| Formula | Space group | Theory | Result |
|---|---|---|---|
| monoclinic Y<sub>6</sub>C<sub>3</sub>Te | P2<sub>1</sub>/m | DFT (r2SCAN) | d ln μ/d ln V of the magnetic moment μ 0.98; modulus of hydrostatic compression 75.2 GPa |
| orthorhombic Ag<sub>7</sub>Zn<sub>2</sub>Ga<sub>2</sub> | Imm2 | DFT (r2SCAN) | absorptive part of the interband relative permittivity at 0.5 eV 90; absorptive part of the interband relative permittivity at 0.75 eV 58; absorptive part of the interband relative permittivity at 1 eV 43; absorptive part of the interband relative permittivity at 1.25 eV 32; absorptive part of the interband relative permittivity at 1.5 eV 20; absorptive part of the interband relative permittivity at 2 eV 11 |
| orthorhombic MgRh<sub>2</sub>Al<sub>10</sub> | Cmcm | DFT (r2SCAN) | Fermi-level DOS projected onto Rh 4d orbitals (per eV per Rh atom) 0.18; Fermi-level DOS projected onto Al 3p orbitals (per eV per Al atom) 0.15 |
| tetragonal Sr<sub>2</sub>IrPd<sub>3</sub>Ge<sub>4</sub> | P-4m2 | DFT (r2SCAN) | elastic tensor component C<sub>11</sub> 143 GPa; elastic tensor component C<sub>12</sub> 53.8 GPa; elastic tensor component C<sub>13</sub> 89.0 GPa; elastic tensor component C<sub>33</sub> 136 GPa; elastic tensor component C<sub>44</sub> 50.4 GPa; elastic tensor component C<sub>66</sub> 19.2 GPa |
| rhombohedral FrCr(SeO<sub>4</sub>)<sub>2</sub> | R-3 | r2SCAN+U | energy above the convex hull 0.0 meV atom⁻¹; D<sub>calc</sub> 4.63 g/cc; formation enthalpy with spin-orbit coupling -1.372 eV atom⁻¹ |
| DyCo2Ge2 | I4/mmm | DFT (r2SCAN) | heat of formation -0.56 eV atom⁻¹ |
| monoclinic La<sub>2</sub>Ag<sub>2</sub>Zn | C2/m | DFT (r2SCAN) | G 11.7 GPa; modulus of elasticity 32.8 GPa; negative ratio of transverse to axial strain 0.40; D<sub>calc</sub> 7.24 g/cc; modulus of hydrostatic compression 52.7 GPa; universal elastic anisotropy (A<sub>U</sub>) 0.30 |
| SrAuGe | Pmmm | DFT (r2SCAN) | hyperbolic window width 0.34 eV; interband ε<sub>2</sub> averaged over 800–2500 nm 16 |